Calculated properties

MnRuZn2 [I4/mmm] / DFT (r2SCAN) / logarithmic derivative of the magnetic moment with respect to volume: 0.55 / bulk modulus (K): 148 GPa
Mn5Sn7 [I4mm] / DFT (r2SCAN) / logarithmic derivative of the magnetic moment with respect to volume: 0.90 / bulk modulus (K): 53.0 GPa
Yb2Co12P7 [P-6] / DFT (r2SCAN) / logarithmic derivative of the magnetic moment with respect to volume: 1.20 / bulk modulus (K): 195 GPa
Ni4In [I4/m] / DFT (r2SCAN) / logarithmic derivative of the magnetic moment with respect to volume: 2.81 / bulk modulus (K): 168 GPa
Co2MnSn [Fm-3m] / DFT (r2SCAN) / logarithmic derivative of the magnetic moment with respect to volume: 0.56 / bulk modulus (K): 172 GPa
FePd6In [P4/mmm] / DFT (r2SCAN) / logarithmic derivative of the magnetic moment with respect to volume: 0.24 / bulk modulus (K): 171 GPa
KEuGeS4 [P21] / r2SCAN+rVV10 / logarithmic derivative of the magnetic moment with respect to volume: 0.01 / bulk modulus (K): 23.2 GPa
La7Y2 [P-31m] / DFT (r2SCAN) / logarithmic derivative of the magnetic moment with respect to volume: 2.16 / bulk modulus (K): 23.5 GPa
Mg30ZnFeO32 [P4/mmm] / r2SCAN+U / logarithmic derivative of the magnetic moment with respect to volume: 0.00 / bulk modulus (K): 168 GPa
YCu2F8 [I422] / DFT (r2SCAN) / logarithmic derivative of the magnetic moment with respect to volume: 0.01 / bulk modulus (K): 44.5 GPa
Ti4Nb2In [C2/m] / DFT (r2SCAN) / logarithmic derivative of the magnetic moment with respect to volume: 1.49 / bulk modulus (K): 115 GPa
Ti4FeRu5 [P4/mmm] / DFT (r2SCAN) / logarithmic derivative of the magnetic moment with respect to volume: 0.48 / bulk modulus (K): 227 GPa
GdNiIn2 [Cmcm] / DFT (r2SCAN) / logarithmic derivative of the magnetic moment with respect to volume: 0.04 / bulk modulus (K): 84.9 GPa
BaSr7Mn3Ti5O24 [Cm] / r2SCAN+U / logarithmic derivative of the magnetic moment with respect to volume: 0.49 / bulk modulus (K): 184 GPa
Sc4Sb3 [I-43d] / DFT (r2SCAN) / logarithmic derivative of the magnetic moment with respect to volume: 0.74 / bulk modulus (K): 75.3 GPa
perovskite-type ErRh3B / DFT (r2SCAN) (remark: 4f moments left out) / logarithmic derivative of the magnetic moment with respect to volume: 7.01 / bulk modulus (K): 201 GPa